DFT results

Pd5MgSb in P4/mmm, No. 123 / DFT-r2SCAN / volume: 16.8 A^3/atom
Ca2Ge3O8 in C2/m, No. 12 / DFT-r2SCAN / density: 4.68 g/cm^3 / energy relative to competing phases: 18 meV atom⁻¹ / crystal binding energy relative to isolated atoms: 5.33 eV per atom
Nb2CP MAX phase / DFT-r2SCAN / net magnetic moment μ: 0.00 μB/atom
V7Ge in Pm-3 / DFT-PBEsol / density: 6.84 g/cm^3 / energy relative to competing phases: -12 meV atom⁻¹ / total density of states (TDOS) at EF: 0.97 per eV per atom
Er5P4S in I4/m, No. 87 / DFT-r2SCAN (remark: 100% if the elements aren't told apart) / area fraction of the dominant facet family in the Wulff shape: 67 %
Ca3PtN in Pnma / DFT-r2SCAN / net magnetic moment μ: 0.00 μB/atom
MoGaO2 in P2/c, No. 13 / DFT-r2SCAN / volume: 11.6 A^3/atom
AlMo4V5 in C2/m, No. 12 / r²SCAN+rVV10 / net magnetic moment μ: 0.00 μB/atom